1. V2MgO4 (I41/a, No. 88), neutral magnesium vacancy, magnesium-rich environment: r²SCAN+U E_form 5.28 eV